Ag2CO3 (space group P21/m), at 4 GPa
functional: DFT-PBEsol
θD from the mean sound velocity: 267.7 K

intermetallic Ca₂CoNiIn₄ (space group Amm2)
functional: DFT-PBEsol
θD from the mean sound velocity: 270.8 K

LiZnPSe₄ (space group I4̄)
functional: DFT-PBEsol
θD from the mean sound velocity: 194.1 K

KGaSiS4 (space group I-4)
functional: DFT-PBEsol
θD from the mean sound velocity: 266.6 K

intermetallic RhCu₂ (space group C2/m)
functional: DFT-PBEsol
θD from the mean sound velocity: 350.1 K

Sn2GeSe2S (space group Cm)
functional: PET-MAD-S 1.6 (machine-learned potential)
remark: doubtful: it relaxed to a cell whose proportions differ from the given one's by over 8%
θD from the mean sound velocity: 196.0 K

Sr₄As₂HBr (space group R3̄m)
functional: optB88-vdW
θD from the mean sound velocity: 211.1 K

MgCd₂SeTe₂ (space group P3m1)
functional: DFT-PBEsol
θD from the mean sound velocity: 175.9 K

MgCdH₂O₂F₂ (space group Pm)
functional: DFT-PBEsol
θD from the mean sound velocity: 435.7 K

LiRhS₂ (lithium rhodium sulfide) (space group P3̄m1)
functional: DFT-PBEsol
θD from the mean sound velocity: 393.7 K

CoAs₂ (cobalt arsenide) (space group P2₁/c)
functional: DFT-r2SCAN
θD from the mean sound velocity: 492.0 K

HfTi2GeO8 (space group P2/m)
functional: DFT-PBEsol
θD from the mean sound velocity: 642.5 K

Zn₅S₃Te₂ (space group C2)
functional: Stillinger-Weber (force field)
θD from the mean sound velocity: 313.1 K

La₆Sb₂Se₃S (space group C2)
functional: DFT-PBEsol
θD from the mean sound velocity: 254.7 K

intermetallic Sc₂AuAg (space group P4/mmm)
functional: DFT-PBEsol
θD from the mean sound velocity: 264.4 K

Sr₂YScNi₄Zn₂ (space group C222)
functional: DFT-HSE06
θD from the mean sound velocity: 247.7 K